Simulation summary

* a-InGaZnO4 obtained at a quenching rate of 270 K ps⁻¹, O atom (bonded to 1 In and 3 Zn; 2.73 Å from the defect) at an O vacancy holding one H (charge +1; as H on metal; the missing O was bonded to 1 In and 3 Zn; nearest metals Zn at 1.9 Å, Zn at 1.9 Å, Zn at 2.3 Å, In at 2.4 Å and Ga at 3.6 Å): r²SCAN (remark: such values missed their lab check; a learned potential made the glass) quadrupole coupling C_Q of ¹⁷O 3.35 MHz, field-gradient asymmetry η 0.29